{"formula": "silicon (001) (clean, 2x1 reconstruction)", "case": "band of the bend of SiH bonded to Ge and two Si (2 modes per cell) at the reacting site after the step Si2H6(g) → Si2H5* + H* (at the two atoms of one dimer (bare Si and bare Ge)), cell area 2.4 nm²", "xc": "DFT-PBEsol", "remark": "not checked against measurements; the product may have lower forms", "integrated IR absorption intensity per cell, polarised along the surface normal [km/mol]": 0.3}
{"formula": "gas-phase dissociative electron attachment e⁻ + LaHEt2 → LaEt2⁻ (rearranged) + H", "xc": "r²SCAN-D4//ωB97X-D3(BJ)", "remark": "not checked against measurements", "thermochemical onset at 0 K [eV]": 2.37}
{"formula": "lanthanum-doped Al₀.₆₇Sc₀.₃₃N, hexagonal BN-like polymorph with planarity enforced, 16.7% cation-site doping", "case": "epitaxially strained to the (0001) plane of the wurtzite phase at -2% biaxial strain, single Al₂₄Sc₁₆La₈N₄₈ SQS", "xc": "r²SCAN+rVV10", "effective CN of N": 3.0, "mean N bond length [angstrom]": 1.925}
{"formula": "Al(CH3CH(CH2)CH3)(EtCp) adsorbed on Al-terminated RuAl(100)", "xc": "r²SCAN+rVV10//rev-vdW-DF2", "remark": "the same calculation in rev-vdW-DF2 missed its lab check", "formation energy (reference species: Al(s), CH₄(g), H₂(g)) [eV]": 9.50}
{"formula": "SiO2", "sg": "P3121", "case": "α-quartz structure, in compression along [2-1-10], other stresses relaxed", "xc": "DFT-r2SCAN", "true compressive stress at 12% compression [GPa]": 10.8, "true compressive stress at 14% compression [GPa]": 12.4, "true compressive stress at 16% compression [GPa]": 13.7, "true compressive stress at 18% compression [GPa]": 14.2, "true compressive stress at 19% compression [GPa]": 14.1, "true compressive stress at 20% compression [GPa]": 13.3}
{"formula": "gaseous AlH(nBu)", "case": "name: butylhydridoaluminium", "xc": "r²SCAN-D4//ωB97X-D3(BJ)", "remark": "not checked against measurements", "IE_v [eV]": 7.05, "VEA [eV]": 0.40, "EA (adiabatic) [eV]": 0.81, "anion VDE [eV]": 1.09}
{"formula": "3C-silicon carbide", "case": "W atom occupying a C lattice site, charge state +2, off-center W, free-carrier scattering neglected, defect concentration 1×10²⁰ cm⁻³, 300 K, RTA", "xc": "r²SCAN + T-matrix and Boltzmann transport", "remark": "this method missed its lab check on dopants that give free carriers; the defect's scattering is probably a little low; may not be converged in the phonon mesh", "frequency at which the cumulative κL reaches 50% of its total [THz]": 1.9, "phonon MFP Λ at κ_cum/κL = 50% [nm]": 1000}
{"formula": "ion-pair production in the gas phase (e + Sn(SiCl₃)Cl₃ → SiCl₃⁺ + SnCl₃⁻ + e)", "xc": "B2GP-PLYP-D3(BJ)//ωB97X-D3(BJ)", "remark": "not checked against measurements", "thermochemical onset at 0 K [eV]": 6.36}
{"formula": "Ir(111) slab with a CHC adsorbate layer", "case": "surface cell area 1.03 nm²", "xc": "optB88-vdW//rev-vdW-DF2", "remark": "the surface itself rearranges", "average formation energy per adsorbate with respect to CH₄ and H₂ gases, 4.8 adsorbates/nm² [eV]": 2.82, "average formation energy per adsorbate with respect to CH₄ and H₂ gases, 5.8 adsorbates/nm² [eV]": 2.92, "average formation energy per adsorbate with respect to CH₄ and H₂ gases, 6.8 adsorbates/nm² [eV]": 3.09, "average formation energy per adsorbate with respect to CH₄ and H₂ gases, 8.7 adsorbates/nm² [eV]": 3.37}
{"formula": "Zr(CH3NCH2)(N(CH3)2)2Cp adsorbed on Si-terminated ZrSi2(021) (axes c < a < b)", "xc": "r²SCAN+rVV10//rev-vdW-DF2", "remark": "the same calculation in rev-vdW-DF2 missed its lab check", "reaction energy to form it from solid zirconium and gaseous CH₄, NH₃ and H₂ [eV]": 8.28}
{"formula": "Al₂SiO₅ in non-crystalline form", "case": "one He atom, diffusion-path bottleneck for a single cell, surrounding ring of 3 Al, 2 Si and 5 O, nearest atom of the undisturbed glass 1.78 Å from the centre, closest gas–glass pair He–O at 2.06 Å, evaluated at the transition state", "xc": "r²SCAN+rVV10", "remark": "a learned potential made the glass", "atoms-in-molecules (AIM) charge on helium [e]": -0.04, "Δr_max of the host atoms [angstrom]": 0.31, "host strain energy [eV]": 0.25}
{"formula": "wurtzite AlN with 25% Mg and 25% Zr on the cation sublattice", "case": "fully relaxed Al₂₄Mg₁₂Zr₁₂N₄₈ supercell, one special quasi-random structure", "xc": "DFT-PBEsol", "ε11^S (static, ⊥ c)": 10.71, "static dielectric constant parallel to c at constant strain, ε∥^S": 17.64}
{"formula": "F_O in the TiN(001)–m-ZrO₂(010)–TiN(001) capacitor stack", "case": "2.0 Å from the outermost electrode layer at interface 1, site with 1 Ti + 2 Zr nearest neighbours, areal density 9.2×10¹³ cm⁻²", "xc": "LAK", "remark": "one site in one model", "ΔN_Bader of the electrode due to the defect (positive for electrons gained)": 0.32, "Q_Bader(F) [e]": -0.82}
{"formula": "RP-type layered perovskite Ca₄Zr₃O₁₀", "case": "P21/c symmetry, relaxed to zero stress, a ≤ b along the ideal RP parent axes", "xc": "DFT (LDA)", "remark": "the same calculation in r2SCAN+rVV10 missed its lab check; the Ruddlesden-Popper cell can't hold tilts that may lower it", "soft-mode frequency along the a axis [1/cm]": 205, "soft-mode frequency ωs in the b direction [1/cm]": 205, "soft TO mode frequency for E ∥ c [1/cm]": 89, "fractional soft-mode contribution to ε_ion along a": 0.15, "fraction of the b-axis ionic permittivity due to the soft mode": 0.15, "relative contribution of the soft mode to the lattice dielectric constant along c": 0.14}
{"formula": "hydroxylated anatase TiO₂(001) with a terminal OH coverage of 4.7 per nm², in which 1.6 OH per nm² have been replaced by Br", "case": "1.28 nm² surface cell", "xc": "r²SCAN+rVV10", "remark": "a rebuilt layer, which a real surface needn't reach", "mean Bader charge before modification of surface Ti bonded to 1 Br of the added atoms [e]": 2.31, "avg. Bader partial charge, surface Ti carrying 1 added Br, after modification [e]": 2.27, "average initial length of the Ti–O back bonds left unbroken by the modification, for surface Ti atoms that bond to 1 added Br [angstrom]": 1.930, "average length of the unbroken Ti–O back bonds after surface modification, for surface Ti atoms with 1 added Br attached [angstrom]": 1.922}
{"formula": "bare W(110)", "case": "Cl atom (bonded to 3 W of the surface) of the adsorbed product of the step SiH2Cl2 → SiH2Cl* + Cl*, coverage 0.88 per nm²", "xc": "PBEsol ΔSCF on r²SCAN+rVV10 geometries", "remark": "not checked against measurements; the product may have lower forms", "Cl 2p3/2 binding energy shift relative to Cl bonded to Si in gas-phase SiH₂Cl₂ (work function of the adsorbate-free surface added) [eV]": -1.85}
{"formula": "bare (0001) face of ruthenium", "case": "reaction Hf(NMe2)4 → Hf(NMe2)3* + NMe2* (Hf(NMe2)4 = tetrakis(dimethylamido)hafnium) at a full inhibitor layer of 1,2,4-triazole (bound by triazole → C2H3N3*; 3.8 per nm²), less one molecule per cell,, 1.57 nm² supercell", "xc": "r²SCAN+rVV10", "remark": "the inhibitors move aside, over an unknown barrier", "q_Bader of the reacting Ru atom at the transition state [e]": 0.24, "q_Bader of the reacting Hf atom at the transition state [e]": 2.51, "q_Bader of the reacting N atom at the transition state [e]": -1.11}
{"formula": "amorphous HfF₄ (a-HfF₄)", "case": "reaction Hf(C2H5)2* + F* + C2H6(g) → Hf(C2H5)3* + HF(g) at a top Hf atom (originally bonded to 6 F), 1.39 nm² surface cell", "xc": "HSE06-D3(BJ)//r²SCAN+rVV10", "remark": "not checked against measurements; one site of one small amorphous model", "ligand-uptake reaction energy [eV]": 2.91}
{"formula": "InGaZnO₄ quenched into the amorphous state at 270 K ps⁻¹", "case": "Ga atom (bonded to 4 O at 1.83 to 1.88 Å), quenched structure 2, no defects", "xc": "LAK on r²SCAN geometries", "remark": "such values missed their lab check; a learned potential made the glass", "C_Q(⁷¹Ga) [MHz]": -9.2}
{"formula": "(0001) face of beta-Si₃N₄ bearing 6.0 NH₂ and 6.0 NH species per square nanometre", "case": "W atom (in F5W; bonded to 5 F, and to N of the surface) of the adsorbed product of the step N-H* + WF6 → N-WF5* + HF, surface coverage 0.67 nm⁻²", "xc": "HSE06 ΔSCF on r²SCAN+rVV10 geometries", "remark": "its lab check passed, but had no case like this; its calibration, in a metal, may not carry over; the product may have lower forms; less sure, as electrons probably drifted into a level that the hole pulls down; functionals disagree widely; less sure for a transition metal in a compound", "W 4f7/2 core ionization energy (relative to the vacuum level of the surface with no adsorbate, calibrated using one experimental peak) [eV]": 39.95}
{"formula": "wurtzite Al0.75Sc0.25N with B on 8.33% of the cation sites", "case": "(0001) film at -2% biaxial strain, one quasi-random Al32Sc12B4N48 cell", "xc": "DFT (LDA)", "remark": "not checked against measurements", "ε11^S (static, ⊥ c)": 10.46, "static dielectric constant parallel to c at constant strain, ε∥^S": 11.92}
{"formula": "copper (111) (clean starting surface, added fluorine coverage 1.5 nm⁻²)", "case": "recoil ejection of CuF from the surface, kick along the outward normal to the group CuF as a whole with ligands that it shared with its neighbours, which has 9 Cu-Cu and 2 F-Cu bonds to the surface and whose Cu lies 1.40 Å below the highest atom, 0.66 nm² cell at 0 K, one trajectory after a recoil of 5.423 eV", "xc": "r²SCAN molecular dynamics", "remark": "may be off, as the trajectory didn't conserve energy well", "peak restoring force on the CuF group [eV/Å]": 1.73, "CuF displacement along the outward normal at peak force [angstrom]": 0.790, "polar ejection angle θ of CuF at the moment of escape [degrees]": 6, "lateral kinetic energy of CuF as it clears the surface [eV]": 0.01, "kinetic part of the CuF rovibrational energy at escape [eV]": 0.08, "total kinetic energy of the slab atoms at the moment the CuF comes clear [eV]": 0.29}
{"formula": "bare monoclinic ZrO2(-111)", "case": "Si atom (in SiH3; bonded to 3 H, and to O of the surface) of reacted trisilylamine (split into SiH3 (on O) and H6NSi2 (on Zr)), coverage 0.75 per nm²", "xc": "PBEsol ΔSCF on r²SCAN+rVV10 geometries", "remark": "its lab check passed, but had no case like this; other products may be lower", "Si 2p3/2 core ionization energy (relative to the vacuum level of the surface with no adsorbate, calibrated using one experimental peak) [eV]": 106.34}
{"formula": "the reaction cyclo[C(CCH)CCHCHCHCH]* → cyclo[C(C)CCHCHCHCH]* + CH* on Mo(110)", "xc": "rev-vdW-DF2", "dTS(C–C) of the breaking bond [angstrom]": 2.04, "abs(ν_imag) at the TS, rigid slab [1/cm]": 356, "net atomic Bader charges summed over the adsorbate in the transition state [e]": -2.54, "change in forward activation energy on including zero-point energy [eV]": -0.08}